crystal & case & method & remark & solute binding energy relative to a substitutional site in bulk NiAl, negative if bound [eV] \\
\hline
Σ5 (310)[001] symmetric tilt coincidence-site-lattice boundary in CsCl-type NiAl with Cl occupying the Al site & solute at the Al site with the most free volume, 1 atom per 0.78 nm² & r²SCAN & not checked against measurements & -1.30 \\